DFT results

When V2O5 (Pmmn) is measured, the electron affinity is 6.46 eV. At the DFT (LDA) level, the (010) surface of alpha-V2O5 [Pmmn] (17.3 Å film) shows an electron affinity of 6.01 eV.

Experiment gives SiO2 (amorphous) an electron affinity of 0.9 eV (298 K). According to DFT-PBEsol, the SiO2 (100) surface [No. 4] (d_slab = 13.1 Å) has an electron affinity of 5.03 eV.

According to DFT (LDA), a nanosheet of AlGa2N3 [No. 42] (3 layers thick) has an electron affinity of 3.65 eV.

According to DFT-PBE, a sheet of Ga3TeS2 has an electron affinity of 4.00 eV.